With HSE06, we obtain for chromium on a lattice site (CrC) in C in Fd-3m (q = -1, 1 unpaired spin) (remark: rough, as its electronic state depends on the k-points) a minimum principal value of the onsite force-constant tensor Φii of the chromium atom of 40.2 eV/Å², an intermediate principal on-site spring constant k_mid of chromium of 40.2 eV/Å² and a largest eigenvalue of the on-site force-constant matrix of Cr of 44.1 eV/Å².